Simulation summary

optB88-vdW//rev-vdW-DF2 predicts that the reaction SiCl2(CH3)2* → SiCl(CH3)2* + Cl* on Ru(0001) (remark: not checked against measurements) has an energy change of the surface reaction, each species adsorbed on its own of -1.59 eV.